Q: What does CCSD(T)//ωB97X-D3(BJ) give for the gas-phase dissociative ionization e⁻ + AlMe(NH3) → Al(NH3)⁺ + CH3 + 2 e⁻ (remark: not checked against measurements)?
A: The thermodynamic threshold energy at 0 K is 7.92 eV.

Q: What does r²SCAN+rVV10//rev-vdW-DF2 give for bond scission in adsorbed SiH$_2$SiH$_2$ to give 2 SiH$_2$* on the Ni/Si-terminated surface of NiSi(111) (remark: the same calculation in rev-vdW-DF2 missed its lab check)?
A: The activation energy from the adsorbed reactant is 0.29 eV.

Q: What does r²SCAN-D4//ωB97X-D3(BJ) give for the insertion reaction MoCl$_5$ + SiH$_2$ → Mo(SiH$_2$Cl)Cl$_4$ in the gas phase (remark: the same calculation in ωB97M-V missed its lab check on transition metals' reaction enthalpies)?
A: The enthalpy of reaction at 298 K is -287.1 kJ/mol.

Q: What does HSE06 on r²SCAN geometries give for an O atom (bonded to 2 In, 1 Ga and 1 Zn at 1.88 to 2.37 Å) in amorphous In-Ga-Zn oxide (In:Ga:Zn = 4:2:3) (defect-free, quenched sample 3) (remark: such values missed their lab check; a learned potential made the glass)?
A: The ¹⁷O NMR quadrupolar coupling parameter C_Q is -2.21 MHz.

Task: estimate the RPBE//rev-vdW-DF2 result for AlCpCl adsorbed on Al-terminated Al3Ta(110) (remark: the same calculation in rev-vdW-DF2 missed its lab check).
Answer: formation energy taking Al(s), CH$_4$(g), HCl(g) and H$_2$(g) as the reference states 4.96 eV

Task: estimate the r²SCAN result for an O atom (bonded to 2 In and 1 Ga at 1.87 to 2.16 Å) in amorphous In-Ga-Zn oxide (In:Ga:Zn = 2:2:1) (defect-free, quenched sample 1) (remark: such values missed their lab check; a learned potential made the glass).
Answer: ¹⁷O NMR quadrupolar coupling parameter C_Q 5.11 MHz and η (EFG) 0.55

Q: What does r²SCAN give for an O atom (bonded to 2 In and 2 Ga; 3.53 Å from the defect) at interstitial H (charge +1; as a hydroxyl; nearest metals Ga at 2.3 Å, In at 2.5 Å, Ga at 2.7 Å, Ga at 2.8 Å and In at 3.1 Å) in a-In-Ga-O (cation ratio In:Ga = 1:2) (remark: not checked against measurements; a learned potential made the glass; without the cell's charged background, about 0.2 eV higher per unit of positive charge; with the core hole its sign may differ)?
A: The initial-state contribution to the O 1s binding energy shift from the average over O atoms in the defect-free film is 0.61 eV and the ΔE$_B$(O 1s, initial state) with respect to the same site in the defect-free cell is 0.13 eV.

Task: estimate the ωB97M-V//ωB97X-D3(BJ) result for O atom loss from gaseous CF$_3$OO to form CF$_3$O (parent molecule: trifluoromethylperoxyl radical) (remark: not checked against measurements).
Answer: BDE at 0 K 2.65 eV